First-principles data

Crystal, Case, Functional, Outward normal displacement of P at t = 8.34 fs [Å], Outward normal displacement of P at t = 17.64 fs [Å], Outward normal displacement of P at t = 26.81 fs [Å], Outward normal displacement of P at t = 40.29 fs [Å], Outward normal displacement of P at t = 56.26 fs [Å], Outward normal displacement of P at t = 77.59 fs [Å]
bare (110)-oriented InP surface, "recoil ejection of P from the surface, single trajectory, P bonded to 3 In atoms of the slab and 0.01 Å lower than the highest atom, given 6.791 eV of kinetic energy along the outward normal, 1.47 nm² supercell, T = 0 K", r²SCAN molecular dynamics, 0.53, 1.07, 1.50, 2.02, 2.51, 3.05